| formula | symmetry | system | theory | remark | result | experimental value |
|---|---|---|---|---|---|---|
| zincblende beryllium sulfide | - | +1.5% uniaxial strain along [001] | GW (G0W0@PBE) | - | calculated E_gap 4.5 eV | unstrained BeS (F-43m): band gap = 5.5 eV |
| C15 Mo2Zr | Fd-3m, #227 | - | DFT (r2SCAN) | - | mean density of states in a window of roughly ±0.2 eV centred on EF 0.518 states/eV per atom | - |
| In2AlGaO6 | R3 | -2% biaxial strain in the (0001) plane | DFT (PBE) | - | volume 11 Å³ per atom | - |
| orthorhombic BiI2SbSe2 | Pmn2_1, #31 | -1.5% biaxial strain in the (010) plane | PBE+D3(BJ) | - | longest Sb–neighbour distance in the first coordination sphere 2.773 Å; out-of-plane strain ε⊥ for the (010) orientation 1.086 % | - |
| orthorhombic Co9Fe | Amm2, #38 | at 1.5 GPa | DFT (PBE) | - | lattice parameter along the a axis 4.051 Å; b 2.492 Å; c-axis lattice parameter 21.55 Å; crystal density 8.951 g/cm^3; average distance from each atom to its closest neighbor 2.476 Å; shortest Fe nearest-neighbour distance 2.489 Å | - |
| orthorhombic B2InN3 | Fmm2, #42 | - | rVV10 | - | E_form -0.6 eV atom⁻¹ | - |
| cubic BeCo2Ga | Fm-3m, #225 | - | DFT (PBE) | - | calculated E_gap 0.0 eV | - |
| rhombohedral chromium(III) telluride | R-3, #148 | - | DFT (PBE) | - | crystal density 6.429 g/cm^3; average distance from each atom to its closest neighbor 2.724 Å; lattice parameter along the a axis 6.880 Å; c-axis lattice parameter 18.40 Å; Te-site bond length averaged over the 4 nearest neighbours 2.745 Å | Cr2Te3 (P-31c): density = 7 g/cm³ |
| rhombohedral Co4NiSi10 | R-3m, #166 | +1% biaxial strain in the (0001) plane | DFT (PBEsol) | - | lattice parameter along the a axis 3.798 Å; c-axis lattice parameter 45.81 Å; crystal density 5.007 g/cm^3; average distance from each atom to its closest neighbor 2.289 Å; shortest Si nearest-neighbour distance 2.261 Å; longest Si–neighbour distance in the first coordination sphere 2.697 Å | - |
| orthorhombic Hf2O8SiSn | Cmm2, #35 | - | DFT (r2SCAN) | - | lattice parameter along the a axis 6.547 Å; b 6.589 Å; c-axis lattice parameter 6.171 Å; crystal density 7.882 g/cm^3; average distance from each atom to its closest neighbor 1.912 Å | - |
| orthorhombic Ba2O6SnTi | Pmm2, #25 | -2.4% biaxial strain in the (100) plane | DFT (PBE) | - | volume 14 Å³ per atom | - |
| Si3C5 | P-43m | - | DFT (PBEsol) | - | me* 0.58 m_0 | - |
| NaCl-type sodium hydride | - | +2% biaxial strain in the (001) plane, other dimensions held | DFT (PBE) | - | strain energy per atom 1.813 meV atom⁻¹; half-trace of the in-plane stress tensor (compression negative) 1.021 GPa | - |
| orthorhombic RhRu2 | Cmcm, #63 | - | PET-OMat-S (machine-learned potential) | - | volume 14 Å³ per atom | - |
| chromium sulfide bromide | - | sheet, +2.4% uniaxial strain in its plane, at right angles to a shortest lattice vector | PBE+U | - | total magnetic moment per atom 1.0 μB/atom | - |
| YLaSi2O7 | C2 | - | DFT (r2SCAN) | - | me* 0.58 m_0 | - |
| ZnFeNiO4 | Imma | - | DFT (r2SCAN) | doubtful: it includes the strain energy of another functional's geometry | E_form -1.4 eV atom⁻¹ | - |
| orthorhombic HfO4Sn | Cmmm, #65 | +3% shear strain between [010] and [001] | DFT (LDA) | - | calculated lowest direct band-gap energy E_dir 2.220 eV | - |
| trigonal HfSSe | P3m1, #156 | -4.5% uniaxial strain along [0001], other dimensions held | DFT (LDA) | - | strain energy per atom 10.28 meV atom⁻¹; uniaxial stress σ (positive in tension) -3.287 GPa | - |
| trigonal CdHgSeTe | P3m1, #156 | - | hybrid DFT (HSE06) | - | calculated E_gap 0.0 eV | - |
| tetragonal CoFe2V | P4/mmm, #123 | -1.5% uniaxial strain along [100] | rev-vdW-DF2 | doubtful | mean density of states in a window of roughly ±0.2 eV centred on EF 1.035 states/eV per atom; Fermi-surface average of vF 2.173 10⁵ m/s; spin polarization near the Fermi level -65.68 %; maximum local spin moment 1.691 μB | - |
| CsCl-type MoTa | - | +3.6% shear strain between [001] and [110] | DFT (PBE) | - | calculated E_gap 0.0 eV | - |
| trigonal MoSe2Te2W | P3m1, #156 | at 1.5 GPa | hybrid DFT (HSE06) | - | calculated lowest direct band-gap energy E_dir 1.697 eV | - |
| monoclinic CdO6Si2Sn | C2/c, #15 | +2.4% biaxial strain in the (001) plane, other dimensions held | DFT (r2SCAN) | - | me* 1.64 m_0 | - |